First-principles data

Q: What does PBEsol+SOC give for Rb2RuI6 [Fm-3m]?
A: The net magnetization is 0.20 μB/atom.